| Compound | Space group | Case | Functional | Remark | Result | experimental value |
|---|---|---|---|---|---|---|
| ordered Li4Si0.5Ge0.5O4 | Amm2 | - | rigid-ion Morse (force field) | - | atomic volume 10 Å3/atom | - |
| Mo2WC3 | R32 | - | r2SCAN | doubtful: it includes the strain energy of another functional's geometry | ΔH_mix relative to WC (P-6m2) and MoC (P-6m2) -0.131 meV/atom | - |
| ordered In0.5Al0.5Sb | I-42d | neutral Al-on-Sb antisite (Al_Sb), relative to the pure elements, supercell of 32 atoms | PBE+D3(BJ) | doubtful | defect formation enthalpy ΔH_f 1.9 eV | - |
| PbSnSTe | R3m | (11-20) surface, 8.8 Å film | PBE0@PBE | - | electron affinity 3.1 eV | - |
| rock-salt NaBr | Fm-3m | - | PBEsol | - | calculated direct band gap 3.919 eV | band gap = 7.5 eV (rock-salt, approximate) |
| fcc copper(111) surface | - | film thickness 10.3 Å | PBEsol | - | average nearest-neighbor distance ⟨d_NN⟩ 2.513 Å; slab thickness between the outermost nuclei 8.198 Å; shortest interatomic distance 2.511 Å | - |
| NbMoSe4 | Pmma | Fe substituting for Nb, 25% Fe | HSE06 | - | M_tot per cell 2.746 Bohr magnetons; maximum spin magnetic moment on a single atom 3.280 Bohr magnetons | - |
| double perovskite tricalcium tungstate | - | Cl-on-O substitution (Cl_O) (site 3 of 3), Cl doping level: 4.17% | r2SCAN+rVV10 | - | M_tot per cell 1 Bohr magnetons; maximum spin magnetic moment on a single atom 0.631 Bohr magnetons | - |
| CdCuSe2 | R3m | (11-20) surface, 4.0 Å film | PBE | - | DOS within ~0.2 eV of E_F 0.825 states/eV per atom | - |
| orthorhombic silicon diselenide | - | Al-on-Si substitution (Al_Si), +1% equibiaxial strain parallel to (100), Al doping level 12.5% | PBEsol+D3 | - | calculated largest gap near E_F 1.675 eV; calculated occupied-unoccupied gap 0.000 eV | undoped SiSe2 (phase not stated): band gap = 2.4 eV |
| BaSrRuO4(100) surface | I4mm | film thickness 9.7 Å | PW91 | - | vacuum work function 2.7 eV | - |
| Ba2SrTi3O9 | Amm2 | neutral Ti vacancy (site 1 of 3), 30-atom cell | r2SCAN | - | M_tot per cell 4 Bohr magnetons; maximum spin magnetic moment on a single atom 0.415 Bohr magnetons | - |
| zinc telluride(110) surface | F-43m | film thickness 6.5 Å | HSE06@PBE | - | electron affinity 3.3 eV | ZnTe (zincblende, F-43m): electron affinity = 3.53 eV |
| Heusler MnNi2Sb | - | Pd-on-Ni substitution (Pd_Ni), sublattice concentration 1/16 | LAK | - | DOS within ~0.4 eV of E_F 0.455 states/eV per atom; spin polarization around the Fermi energy -16.97 %; M_tot per cell 35.16 Bohr magnetons; maximum spin magnetic moment on a single atom 3.914 Bohr magnetons | - |
| Cd4Mg2S3Se3 | P-3m1 | Ag substituting for Cd (next to 3 S and 3 Se), 25% Ag | PBE | doubtful | DOS within ~0.4 eV of E_F 0.316 states/eV per atom | - |
| B1 aluminum nitride(110) surface | - | film thickness 15.7 Å | r2SCAN | - | specific surface energy 3.6 J/m2 | - |
| YAlO3 | R-3c | (11-20) surface, 5.3 Å film | PBE | - | valence band maximum below the vacuum level 6.2 eV | - |
| PtGeSb2Te5 | P3m1 | - | rev-vdW-DF2 | - | DOS within ~0.4 eV of E_F 0.533 states/eV per atom | - |
| TaNbW2S8 | - | sheet | PBEsol | - | average nearest-neighbor distance ⟨d_NN⟩ 2.413 Å; geometric thickness (center to center of the outermost atoms) 3.129 Å; cell length a 6.463 Å; b 11.21 Å; avg. distance from Nb to its 6 NNs 2.447 Å; avg. distance from Ta to its 6 NNs 2.442 Å | - |
| NbSnS2Se2 | Cm | - | r2SCAN+rVV10 | doubtful: it includes the strain energy of another functional's geometry | ΔE_f -0.7 eV per atom | - |
| MnFeP2(010) surface | Pmn21 | film thickness 5.2 Å | PBEsol | - | magnetic moment per atom 0.8 μB/atom | - |
| ordered Sn0.5Ge0.5S(010) surface | Cm | film thickness 5.8 Å | HSE06@PBE | - | calculated electronic band gap 0.5 eV | - |
| Mg3STe2 | P3m1 | - | PBEsol | - | cell length a 4.354 Å; cell parameter along the c axis 10.76 Å | - |
| C40 CrSi2 | P6222 | (0001) surface, 10.5 Å film | AM05 | doubtful | vacuum work function 4.2 eV | CrSi2 (P6222): work function = 3.7 eV |